DFT results

compound, space group, case, theory, remark, result
InGa6P3Sb4, Cm, "neutral Sb-on-Ga antisite (site 1 of 6), 42-atom cell, from the pure elements", SevenNet-0 (machine-learned potential), -, formation energy E_f 0.82 eV
CrPd9Au2, P4/mmm, "In substituting for Au, 1 in 4", PBEsol, not the ground state; doubtful, substitutional energy -1.57 eV
Ta2EuO6, "P4/mmm, tetragonal", "neutral Li interstitial (Li(i)), 36-atom cell, μ_i = μ_i(pure element)", r2SCAN, -, formation energy E_f -0.58 eV
TiNb2Hf4C7, "Imm2, orthorhombic", "Zr-for-Nb substitution (Zr(Nb)) (site 1 of 2), 1-in-4 replacement", MS-PBEl, -, mean density of states in a window of roughly ±0.4 eV centred on E_F 0.212 states/eV per atom
Ga5As3Se3, "Pmm2, orthorhombic", -, r2SCAN, -, lattice constant a 3.954 Å; b-axis length 11.84 Å; lattice constant c 5.652 Å
ordered In0.5Ga0.5S, "Cm, monoclinic", "two-dimensional crystal, 3-layer slab", HSE06+D3, -, cleavage energy E_cl 0.27 J/m^2
NiTi3Ge2Si2, "Pm, monoclinic", "Ag-for-Ni substitution (Ag(Ni)), 1-in-4 replacement", r2SCAN, -, mean density of states in a window of roughly ±0.4 eV centred on E_F 0.521 states/eV per atom
Sr2SeBr2, R-3m, -, rVV10, -, formation energy from the elements -2.28 eV atom⁻¹
Al3B5N5P3, "Cm, monoclinic", "two-dimensional crystal, 2-layer slab", mTASK, doubtful: the cell may not be fully relaxed, electron affinity χ 3.37 eV
GeAs2Te4, R-3m, "Bi substituting for As, 12.5% Bi", rVV10, -, calculated widest band gap in the vicinity of the Fermi level 0.238 eV; calculated highest occupied to lowest unoccupied eigenvalue gap 0.238 eV
Pd4ScAs2, "P42/mnm, tetragonal", "P-for-As substitution (P(As)), 1-in-8 replacement", r2SCAN+SOC, -, mean density of states in a window of roughly ±0.4 eV centred on E_F 0.541 states/eV per atom
CdClI, P21/m, "sheet, 1 layer", r2SCAN+D3(BJ)+SOC, -, VBM depth below vacuum 6.60 eV
PbAt2, "R-3m, rhombohedral", "two-dimensional crystal, layer number N = 1", r2SCAN+rVV10, -, VBM depth below vacuum 6.10 eV
GeSi2, "P63/mmc, hexagonal", "neutral missing Ge atom (v(Ge)), 36-atom supercell", HSE06, -, M_tot per cell 2 Bohr magnetons; highest spin magnetic moment among all atomic sites 0.191 Bohr magnetons
Al5FeMn4(101), "P4/mmm, tetragonal", 11.0 Å thick film, r2SCAN, -, total magnetic moment per atom 1.25 μ_B/atom
In9Mg2Sr, "P4/mmm, tetragonal", "neutral Sr antisite on the Mg site (Sr(Mg)), 24-atom cell, μ_i = μ_i(pure element)", PBEsol, -, formation energy E_f -0.97 eV
Cu2Au5Mn, "Pbam, orthorhombic", -, LDA (VWN), -, mean density of states in a window of roughly ±0.4 eV centred on E_F 0.382 states/eV per atom; spin polarization near the Fermi level -24.69 %; highest spin magnetic moment among all atomic sites 3.829 Bohr magnetons
Mg2AgInS4, I-42m, "Ga substituting for Mg, 1 in 10", PET-OMat-S (machine-learned potential), -, substitutional energy 1.85 eV
CrTa4, -, "(100) thin film, ~7 Å thick ({210} of the parent cubic lattice), outermost Ta replaced by V", SCAN+rVV10, doubtful, E_vac − E_F 3.98 eV
Rh5Ti(100), "Cmmm, orthorhombic", 5.7 Å thick film, HSE06, doubtful: it includes the strain energy of another functional's geometry, surface energy per unit area 2.74 J/m^2
Pd2Si, P31m, "Mg substituting for Pd (4-fold site), 1 in 18", PET-OMat-S (machine-learned potential), -, substitutional energy 1.00 eV
2H-MoSe2, "P63/mmc, hexagonal", "Sn-for-Mo substitution (Sn(Mo)), 1-in-8 replacement", rVV10, doubtful, substitutional energy 4.11 eV
Sn2La2O7 pyrochlore, -, "Nb-for-Sn substitution (Nb(Sn)), 1-in-8 replacement", PBEsol, doubtful, substitutional energy -2.23 eV
Ag(311), -, 12.2 Å thick film, LDA, -, mean density of states in a window of roughly ±0.2 eV centred on E_F 0.258 states/eV per atom